[HSE06 + spin-orbit coupling] Ag1 Ba1 S4 V1 [P2_1/m, no. 11], hole carriers: Seebeck coefficient (1e+18 cm⁻³ doping, 900 K) = 747 μV K⁻¹, Seebeck coefficient (1e+19 cm⁻³ doping, 900 K) = 548 μV K⁻¹, Seebeck coefficient (1e+20 cm⁻³ doping, 900 K) = 352 μV K⁻¹, Seebeck coefficient (1e+21 cm⁻³ doping, 900 K) = 166 μV K⁻¹
[r2SCAN + spin-orbit coupling] As2 Mg3 O8 [P2_1/c, no. 14], hole carriers (remark: The holes are so heavy that they may hop rather than move in bands, which the calculation assumes): Seebeck coefficient (1e+18 cm⁻³ doping, 900 K) = 889 μV K⁻¹, Seebeck coefficient (1e+19 cm⁻³ doping, 900 K) = 690 μV K⁻¹, Seebeck coefficient (1e+20 cm⁻³ doping, 900 K) = 492 μV K⁻¹, Seebeck coefficient (1e+21 cm⁻³ doping, 900 K) = 292 μV K⁻¹
[HSE06 + spin-orbit coupling] Al2 S5 Zn2 [P2_1, no. 4], hole carriers: Seebeck coefficient (1e+18 cm⁻³ doping, 900 K) = 756 μV K⁻¹, Seebeck coefficient (1e+19 cm⁻³ doping, 900 K) = 558 μV K⁻¹, Seebeck coefficient (1e+20 cm⁻³ doping, 900 K) = 362 μV K⁻¹, Seebeck coefficient (1e+21 cm⁻³ doping, 900 K) = 178 μV K⁻¹
[r2SCAN + spin-orbit coupling] Cu1 Er1 S3 Sr1 [Cmcm, no. 63], hole carriers: Seebeck coefficient (1e+18 cm⁻³ doping, 900 K) = 731 μV K⁻¹, Seebeck coefficient (1e+19 cm⁻³ doping, 900 K) = 533 μV K⁻¹, Seebeck coefficient (1e+20 cm⁻³ doping, 900 K) = 338 μV K⁻¹, Seebeck coefficient (1e+21 cm⁻³ doping, 900 K) = 158 μV K⁻¹